DFT results

Q: What does optB88-vdW//rev-vdW-DF2 give for chlorine transfer from adsorbed Al(CH3CH(CH2)CH3)Cl to the Al-terminated RuAl(100) surface leaving adsorbed Al(CH3CH(CH2)CH3) (remark: this method puts whole depositions too far uphill)?
A: The reaction energy E_rxn, non-interacting separate adsorbates is 0.51 eV.

Task: estimate the optB88-vdW//rev-vdW-DF2 result for the reaction Ti(CH3CH(CH3)O)2* → Ti(CH3CH(CH3)O)(CH3C(CH3)O)* + H* on N/Ti-terminated TiN(100) (remark: this method puts whole depositions too far uphill).
Answer: reaction energy E_rxn, non-interacting separate adsorbates 1.03 eV

Task: estimate the r²SCAN+rVV10//rev-vdW-DF2 result for the reaction CH3NC(CH3)(O)NCH3* → CH3NC(CH3)O* + CH3N* on Ni(111) (remark: not checked against measurements).
Answer: reaction energy E_rxn, non-interacting separate adsorbates -1.61 eV

Task: estimate the rev-vdW-DF2 result for the reaction CH2CC* → CHCC* + H* on Ru(0001) (remark: not checked against measurements).
Answer: reaction energy E_rxn, non-interacting separate adsorbates -0.01 eV